1. a-InGaZnO4, O atom (bonded to 1 In, 1 Ga and 2 Zn; 2.98 Å from the defect) at an O vacancy holding one H (charge +1; as H on metal; the missing O was bonded to 2 Ga and 1 Zn; nearest metals Ga at 1.8 Å, Zn at 2.0 Å, Ga at 2.8 Å, In at 2.9 Å and In at 3.4 Å): LAK on r2SCAN geometries (remark: such values missed their lab check; a learned potential made the glass; includes a lasting rearrangement of the glass) ¹⁷O quadrupole coupling constant (C_Q) -3.25 MHz